La in place of Ti at the interface of C49-TiSi2(021) on Si(110), 1.19×10¹⁴ per cm²; HSE06 (remark: the contact is strongly strained; an idealized interface; the same calculation in r2SCAN failed its lab check); difference in dopant formation energy, interface minus bulk C49-TiSi2: -3.26 eV
iron in an interstitial site at the dimer-containing SiO2/Si(001) interface, sheet concentration of 1.69×10¹⁴ atoms/cm²; HSE06 (remark: this method puts another site lower; an idealized interface; this method failed its lab check); interface segregation energy E_seg with respect to bulk Si: 0.23 eV; dopant-induced potential step at the SiO2/Si interface (positive when SiO2 bands rise relative to Si): -0.09 eV
indium replacing germanium at the interface between NiGe(101) and Ge(111), sheet concentration of 1.79×10¹⁴ atoms/cm²; r2SCAN (remark: an idealized interface; this method failed its lab check); interface segregation energy E_seg with respect to bulk Ge: -1.13 eV; impurity segregation energy (interface minus bulk NiGe): -0.70 eV; E(impurity in NiGe) − E(impurity in Ge): -0.44 eV
nitrogen replacing silicon at the interface between PtSi(110) and Si(111), sheet concentration of 1.3×10¹⁴ atoms/cm²; r2SCAN (remark: another sort of site lies lower; an idealized interface; this method failed its lab check); interface segregation energy E_seg with respect to bulk Si: -1.54 eV; impurity segregation energy (interface minus bulk PtSi): -3.35 eV; E(impurity in PtSi) − E(impurity in Si): 1.80 eV; n-SBH shift relative to the undoped interface: 0.20 eV
substitutional B on the Al or Ga site at the Al0.25Ga0.75As/GaAs(001) heterointerface, sheet concentration of 0.78×10¹⁴ atoms/cm²; r2SCAN; impurity segregation energy (interface minus bulk GaAs): -0.01 eV; impurity segregation energy (interface minus bulk Al0.25Ga0.75As): 0.00 eV; change in the band discontinuities ΔEv and ΔEc (Al0.25Ga0.75As minus GaAs): 0.00 eV
substitutional Sb on the Si site at the C54-TiSi2(010)/Si(001) interface, sheet concentration of 0.67×10¹⁴ atoms/cm²; r2SCAN (remark: the contact is strongly strained; the reference site may not be converged; an idealized interface; this method failed its lab check); interface segregation energy E_seg with respect to bulk Si: -0.85 eV; segregation energy from bulk C54-TiSi2: -0.46 eV
sulfur replacing silicon at the interface between Ti5Si3(0001) and Si(111), sheet concentration of 1.95×10¹⁴ atoms/cm²; r2SCAN (remark: another sort of site lies lower; the contact is strongly strained; a lone dopant may differ; an idealized interface; this method failed its lab check); impurity segregation energy (interface minus bulk Ti5Si3): -1.51 eV
Si→Se substitution at the NiSi2/Si(111) interface (type B), sheet concentration of 1.95×10¹⁴ atoms/cm²; r2SCAN (remark: an idealized interface; this method failed its lab check); interface segregation energy E_seg with respect to bulk Si: -1.01 eV; impurity segregation energy (interface minus bulk NiSi2): -1.29 eV; E(impurity in NiSi2) − E(impurity in Si): 0.29 eV; n-SBH shift relative to the undoped interface: -0.42 eV
substitutional Be on the Al or Ga site at the Al0.25Ga0.75As/GaAs(001) heterointerface, sheet concentration of 1.56×10¹⁴ atoms/cm²; HSE06; impurity segregation energy (interface minus bulk GaAs): 0.03 eV; impurity segregation energy (interface minus bulk Al0.25Ga0.75As): -0.04 eV; E(dopant in Al0.25Ga0.75As) − E(dopant in GaAs): 0.06 eV
gallium substituting for silicon at the Al(001)/Si(001) interface, sheet concentration of 1.69×10¹⁴ atoms/cm²; HSE06 (remark: another sort of site lies lower; the contact is strongly strained; an idealized interface; the same calculation in r2SCAN failed its lab check); interface segregation energy E_seg with respect to bulk Si: -0.88 eV
B_Si substitutional impurity at the TiN(111)∥Si(111) interface, sheet concentration of 0.65×10¹⁴ atoms/cm²; r2SCAN (remark: the reference site may not be converged; an idealized interface; this method failed its lab check); interface segregation energy E_seg with respect to bulk Si: -1.58 eV
H in an interstitial site at the interface between NiSi(212) and the Si(001) substrate, sheet concentration of 1.69×10¹⁴ atoms/cm²; HSE06 (remark: a nearly equal site gives another shift; the contact is strongly strained; an idealized interface; the same calculation in r2SCAN failed its lab check); interface segregation energy E_seg with respect to bulk Si: -1.62 eV; impurity segregation energy (interface minus bulk NiSi): -0.78 eV; E(impurity in NiSi) − E(impurity in Si): -0.84 eV
interstitial F at the TiN(111)/4H-SiC(0001) interface, sheet concentration of 3.05×10¹⁴ atoms/cm²; r2SCAN (remark: the contact is strongly strained; the reference site may not be converged; an idealized interface; this method failed its lab check on Si and Ge); ΔE_seg from 4H-SiC: -1.67 eV; impurity segregation energy (interface minus bulk TiN): -1.18 eV; ΔE_part (4H-SiC → TiN): -0.49 eV
tellurium replacing silicon at the interface between NiSi(101) and Si(111), sheet concentration of 0.97×10¹⁴ atoms/cm²; r2SCAN (remark: an idealized interface; this method failed its lab check); interface segregation energy E_seg with respect to bulk Si: -2.30 eV; impurity segregation energy (interface minus bulk NiSi): -2.38 eV; n-SBH shift relative to the undoped interface: -0.06 eV
substitutional Tl on the Si site at the GaP/Si(001) interface, sheet concentration of 0.84×10¹⁴ atoms/cm²; r2SCAN; interface segregation energy E_seg with respect to bulk Si: -0.70 eV
Bi in place of As at the interface of In0.25Ga0.75As on GaAs(001), 1.56×10¹⁴ per cm²; r2SCAN; impurity segregation energy (interface minus bulk GaAs): -0.01 eV; impurity segregation energy (interface minus bulk In0.25Ga0.75As): -0.03 eV; E(dopant in In0.25Ga0.75As) − E(dopant in GaAs): 0.02 eV; change in the band discontinuities ΔEv and ΔEc (In0.25Ga0.75As minus GaAs): 0.00 eV
substitutional B on Ge or Si sites at the Si0.5Ge0.5/Ge(001) interface, sheet concentration of 1.55×10¹⁴ atoms/cm²; r2SCAN (remark: the alloy is an ordered stand-in); interface segregation energy E_seg with respect to bulk Ge: 0.02 eV; impurity segregation energy (interface minus bulk Si0.5Ge0.5): -0.12 eV; E(impurity in Si0.5Ge0.5) − E(impurity in Ge): 0.14 eV
Si→Sb substitution at the CoSi2/Si(111) interface (type B), sheet concentration of 1.95×10¹⁴ atoms/cm²; HSE06 (remark: the contact is strongly strained; a lone dopant may differ; an idealized interface; the same calculation in r2SCAN failed its lab check); interface segregation energy E_seg with respect to bulk Si: -0.88 eV; impurity segregation energy (interface minus bulk CoSi2): -0.95 eV; E(impurity in CoSi2) − E(impurity in Si): 0.07 eV
CoSi2(001)/Si0.5Ge0.5(001) interface with Te substituted for Ge or Si, sheet concentration of 1.62×10¹⁴ atoms/cm²; r2SCAN (remark: the contact is strongly strained; a lone dopant may differ; an idealized interface; this method failed its lab check); impurity segregation energy (interface minus bulk Si0.5Ge0.5): -1.13 eV; impurity segregation energy (interface minus bulk CoSi2): -0.94 eV
Cl in an interstitial site at the interface between TiSi(010) and the Si(110) substrate, sheet concentration of 0.8×10¹⁴ atoms/cm²; r2SCAN (remark: another sort of site lies lower; the contact is strongly strained; an idealized interface; this method failed its lab check); interface segregation energy E_seg with respect to bulk Si: -1.99 eV; impurity segregation energy (interface minus bulk TiSi): -3.94 eV
Se_Ge or Se_Si substitutional defect at the PtSi(110)/Si0.5Ge0.5(111) interface, sheet concentration of 1.25×10¹⁴ atoms/cm²; r2SCAN (remark: the reference site may not be converged; an idealized interface; this method failed its lab check); impurity segregation energy (interface minus bulk Si0.5Ge0.5): -1.74 eV; impurity segregation energy (interface minus bulk PtSi): -2.39 eV; E(dopant in PtSi) − E(dopant in Si0.5Ge0.5): 0.65 eV
Si substituting for Ga at the InAs/GaSb(001) heterointerface, sheet concentration of 1.33×10¹⁴ atoms/cm²; HSE06; impurity segregation energy (interface minus bulk GaSb): -0.04 eV
P replacing Si at the interface between Si(001) and SiO2, dimer interface model, sheet concentration of 1.69×10¹⁴ atoms/cm²; HSE06 (remark: an idealized interface; this method failed its lab check); interface segregation energy E_seg with respect to bulk Si: -0.26 eV
Ga in place of Si at the interface of C54-TiSi2(311) on Si(111), 1.3×10¹⁴ per cm²; r2SCAN (remark: the contact is strongly strained; the reference site may not be converged; an idealized interface; this method failed its lab check); interface segregation energy E_seg with respect to bulk Si: -1.14 eV; segregation energy from bulk C54-TiSi2: -0.74 eV; partition energy between C54-TiSi2 and Si (E in C54-TiSi2 minus E in Si): -0.40 eV
C49-TiSi2(131) contact to Si(111) with interstitial fluorine at the interface, sheet concentration of 1.3×10¹⁴ atoms/cm²; HSE06 (remark: another sort of site lies lower; a lone dopant may differ; an idealized interface; the same calculation in r2SCAN failed its lab check); interface segregation energy E_seg with respect to bulk Si: -1.58 eV; difference in dopant formation energy, interface minus bulk C49-TiSi2: -3.93 eV; E_bulk(impurity in C49-TiSi2) − E_bulk(impurity in Si): 2.35 eV; n-SBH shift relative to the undoped interface: -0.17 eV
C in place of Si at the interface of NiSi(100) on Si(111), 0.65×10¹⁴ per cm²; r2SCAN (remark: another sort of site lies lower; the contact is strongly strained; an idealized interface; this method failed its lab check); interface segregation energy E_seg with respect to bulk Si: -0.29 eV; impurity segregation energy (interface minus bulk NiSi): -2.26 eV
substitutional In on Ge or Si sites at the Si0.5Ge0.5/Ge(001) interface, sheet concentration of 0.78×10¹⁴ atoms/cm²; r2SCAN (remark: the alloy is an ordered stand-in); interface segregation energy E_seg with respect to bulk Ge: 0.03 eV; impurity segregation energy (interface minus bulk Si0.5Ge0.5): -0.15 eV
substitutional P on the Ge/Si site at the C49-TiSi2(010)/Si0.5Ge0.5(001) interface, sheet concentration of 0.81×10¹⁴ atoms/cm²; r2SCAN (remark: the reference site may not be converged; an idealized interface; this method failed its lab check); impurity segregation energy (interface minus bulk Si0.5Ge0.5): -1.67 eV; difference in dopant formation energy, interface minus bulk C49-TiSi2: -1.05 eV
N in place of Ge or Si at the interface of C49-TiSi2(010) on Si0.5Ge0.5(001), 1.62×10¹⁴ per cm²; HSE06 (remark: another sort of site lies lower; an idealized interface; the same calculation in r2SCAN failed its lab check); impurity segregation energy (interface minus bulk Si0.5Ge0.5): -2.44 eV; difference in dopant formation energy, interface minus bulk C49-TiSi2: -2.35 eV; ΔE_part = E_bulk(C49-TiSi2) − E_bulk(Si0.5Ge0.5): -0.08 eV; n-SBH shift relative to the undoped interface: -0.01 eV
Si→C substitution at the CoSi2/Si(111) interface (type B), sheet concentration of 1.95×10¹⁴ atoms/cm²; HSE06 (remark: another sort of site lies lower; a nearly equal site gives another shift; the contact is strongly strained; a lone dopant may differ; an idealized interface; the same calculation in r2SCAN failed its lab check); interface segregation energy E_seg with respect to bulk Si: 0.03 eV; impurity segregation energy (interface minus bulk CoSi2): -1.61 eV; E(impurity in CoSi2) − E(impurity in Si): 1.65 eV
Te in place of Si at the interface of MoSi2(110) on Si(001), 0.56×10¹⁴ per cm²; r2SCAN (remark: the reference site may not be converged; an idealized interface; this method failed its lab check); interface segregation energy E_seg with respect to bulk Si: -2.13 eV; impurity segregation energy (interface minus bulk MoSi2): -3.10 eV
Cl_i at the GaAs/Ge(110) heterointerface, sheet concentration of 1.46×10¹⁴ atoms/cm²; r2SCAN; interface segregation energy E_seg with respect to bulk Ge: -0.39 eV